the reaction NH3* → NH2* + H* on Ru/Si-terminated CsCl-type RuSi(110) precovered with 10.3 Si per nm², 0.97 nm² cell / rev-vdW-DF2 / N-H distance in the transition state (breaking bond): 1.40 Å / magnitude of the transition state's imaginary frequency (rigid slab): 1143 cm-1 / net Bader charge on the adsorbate in the transition state: -0.47 e / zero-point correction to the forward barrier: -0.18 eV
Cl* + NH3* → HCl* + NH2* on Si-terminated Mo5Si3(110) / rev-vdW-DF2 / N-H distance in the transition state (breaking bond): 1.43 Å / H-Cl distance in the transition state (forming bond): 1.50 Å / magnitude of the transition state's imaginary frequency (rigid slab): 740 cm-1 / net Bader charge on the adsorbate in the transition state: -0.53 e / zero-point correction to the forward barrier: -0.18 eV
CH3NNH* → CH3NN* + H* on Pt(111) / rev-vdW-DF2 / N-H distance in the transition state (breaking bond): 1.34 Å / magnitude of the transition state's imaginary frequency (rigid slab): 980 cm-1 / net Bader charge on the adsorbate in the transition state: -0.10 e / zero-point correction to the forward barrier: -0.18 eV
surface reaction NH3(ads) + F(ads) → NH2(ads) + HF(ads) on Ru(0001) bearing 11.8 preadsorbed F per nm², periodic surface cell of 1.02 square nanometres / rev-vdW-DF2 / N-H distance in the transition state (breaking bond): 1.72 Å / H-F distance in the transition state (forming bond): 0.96 Å / magnitude of the transition state's imaginary frequency (rigid slab): 36 cm-1 / net Bader charge on the adsorbate in the transition state: -0.13 e / zero-point correction to the forward barrier: -0.11 eV
CHNH2(ads) → CHNH(ads) + H(ads) on Al-terminated D023-ZrAl3(110) / rev-vdW-DF2 / N-H distance in the transition state (breaking bond): 1.26 Å / magnitude of the transition state's imaginary frequency (rigid slab): 850 cm-1 / net Bader charge on the adsorbate in the transition state: -1.55 e / zero-point correction to the forward barrier: -0.18 eV